Simulation summary

| Crystal | Space group | System | Theory | Mean distance to the nearest neighbour [Å] | Distance between the film's outermost nuclei [Å] | Shortest distance between two atoms [Å] |
|---|---|---|---|---|---|---|
| La3NPBi (010) surface | P2_1/m, #11 | 8.6 Å film | r2SCAN | 2.567 | 6.457 | 2.147 |